Calculations on SrPdP (11$\bar{2}$0) [P$\bar{6}$m2, No. 187] (10.2-Å-thick slab) with r2SCAN+D3(BJ)-ATM+SOC yield a surface energy of 1.28 J/m2.
Calculations on Ca$_{2}$LaIr (100) [Pnma, No. 62] (11.3-Å-thick slab) with mBEEF (remark: doubtful: it includes the strain energy of another functional's geometry) yield a surface energy of 0.84 J/m2.
Calculations on NiAu$_{2}$Zn$_{3}$ (101) [P4/mmm, No. 123] (8.6-Å-thick slab) with r2SCAN+rVV10 yield a surface energy of 1.52 J/m2.
Calculations on SrPdNiZn (11$\bar{2}$0) [R3m, No. 160] (8.5-Å-thick slab) with MACE-MPA-0 (machine-learned potential) yield a surface energy of 0.92 J/m2.